DFT results

## Pr₂Fe₂O₃S₂ (space group #139)
r²SCAN results
V_zz(Fe): 8.36 ×10²¹ V/m²
Fe quadrupolar asymmetry parameter η_Q: 0.14
V_zz(S): -3.66 ×10²¹ V/m²
S quadrupolar asymmetry parameter η_Q: 0.00
magnitude of the S quadrupole coupling constant: 6.15 MHz
highest NQR transition frequency for S: 3.07 MHz

## YFe3CoB (space group P6/mmm)
r²SCAN results
V_zz(B): -0.29 ×10²¹ V/m²
B quadrupolar asymmetry parameter η_Q: 0.00
magnitude of the B quadrupole coupling constant: 0.282 MHz
highest NQR transition frequency for B: 0.141 MHz

## GeIrSe (space group P21/c)
r²SCAN results
V_zz(Ge): -20.1 ×10²¹ V/m²
Ge quadrupolar asymmetry parameter η_Q: 0.40
magnitude of the Ge quadrupole coupling constant: 95.4 MHz
highest NQR transition frequency for Ge: 15.7 MHz
V_zz(Se): -4.27 ×10²¹ V/m²
Se quadrupolar asymmetry parameter η_Q: 0.87

## Rb2ScInBr6 (space group R-3)
r²SCAN+rVV10 results
V_zz(Rb): 2.03 ×10²¹ V/m²
Rb quadrupolar asymmetry parameter η_Q: 0.00
magnitude of the Rb quadrupole coupling constant: 6.57 MHz
highest NQR transition frequency for Rb: 3.28 MHz
V_zz(Sc): 0.26 ×10²¹ V/m²
Sc quadrupolar asymmetry parameter η_Q: 0.00

## L10 CoPd
r²SCAN results
V_zz(Co): -5.00 ×10²¹ V/m²
Co quadrupolar asymmetry parameter η_Q: 0.00
magnitude of the Co quadrupole coupling constant: 50.8 MHz
highest NQR transition frequency for Co: 10.9 MHz
V_zz(Pd): 1.88 ×10²¹ V/m²
Pd quadrupolar asymmetry parameter η_Q: 0.00

## scandium hafnium niobium nitride Sc₂HfNb₃N₆ (space group #12)
r²SCAN results
V_zz(Sc): -0.74 ×10²¹ V/m²
Sc quadrupolar asymmetry parameter η_Q: 0.37
magnitude of the Sc quadrupole coupling constant: 3.95 MHz
highest NQR transition frequency for Sc: 0.834 MHz
V_zz(Hf): 5.80 ×10²¹ V/m²
Hf quadrupolar asymmetry parameter η_Q: 0.42

## Nb₁₂InSn₃ intermetallic (space group #47)
r²SCAN results
V_zz(In): 0.51 ×10²¹ V/m²
In quadrupolar asymmetry parameter η_Q: 0.84
magnitude of the In quadrupole coupling constant: 9.45 MHz
highest NQR transition frequency for In: 1.48 MHz

## Ba₂SiSe₄ (space group #14)
r²SCAN+rVV10 results
V_zz(Si): -0.77 ×10²¹ V/m²
Si quadrupolar asymmetry parameter η_Q: 0.68

## SrCaMgSbAs (space group #36)
r²SCAN+rVV10 results
V_zz(Sb): 7.97 ×10²¹ V/m²
Sb quadrupolar asymmetry parameter η_Q: 0.48
magnitude of the Sb quadrupole coupling constant: 105 MHz
highest NQR transition frequency for Sb: 30.1 MHz
V_zz(As): 4.84 ×10²¹ V/m²
As quadrupolar asymmetry parameter η_Q: 0.49

## VRhGa₂ intermetallic (space group #123)
r²SCAN results
V_zz(V): 1.69 ×10²¹ V/m²
V quadrupolar asymmetry parameter η_Q: 0.00
magnitude of the V quadrupole coupling constant: 2.12 MHz
highest NQR transition frequency for V: 0.454 MHz
V_zz(Rh): 3.12 ×10²¹ V/m²
Rh quadrupolar asymmetry parameter η_Q: 0.00

## Ba₂IrCu intermetallic (space group #38)
r²SCAN results
V_zz(Cu): -6.22 ×10²¹ V/m²
Cu quadrupolar asymmetry parameter η_Q: 0.18
magnitude of the Cu quadrupole coupling constant: 33.1 MHz
highest NQR transition frequency for Cu: 16.6 MHz

## C₁₂H₁₂CoN₄O₄ (space group #15)
r²SCAN+rVV10 results
V_zz(Co): 9.64 ×10²¹ V/m²
Co quadrupolar asymmetry parameter η_Q: 0.98
magnitude of the Co quadrupole coupling constant: 97.9 MHz
highest NQR transition frequency for Co: 18.8 MHz